First-principles data

With DFT (r2SCAN), we obtain for SrAl3 [P6_3/mmc] a CIELAB lightness L* of 84, an a* value of 0.00, a CIELAB yellow-blue coordinate b* of 0.00 and a CIE 1976 a,b chroma of 0.00.